DFT results

According to DFT (PBEsol), intermetallic MgTaCu2 (No. 47) has a mean atomic volume of 14.7 A^3/atom.